Calculated properties

hybrid DFT (HSE06) run on Cu₂O (dicopper oxide) in No. 224, vanadium on the copper site finished: distance from the V atom to its nearest neighbour, O (charge +1) = 1.84 Å, displacement of the V atom from the lattice site (charge +1) = 0.14 Å, distance from the V atom to its nearest neighbour, O (charge 0) = 1.94 Å, displacement of the V atom from the lattice site (charge 0) = 0.00 Å